DFT results

Crystal	Space group	Theory	Nearest neighbours (Rh–Ga) [Å]	Nearest neighbours (Pd–Ga) [Å]	Nearest neighbours (Pt–Ga) [Å]	Nearest neighbours (Sc–Pt) [Å]
Sc3RhPdPtGa3	P-6	r²SCAN	2.59	2.66	2.69	2.78